We ran r2SCAN meta-GGA on InAlAs2(110) contacted by Be and found that its interface energy is 1.68 J/m².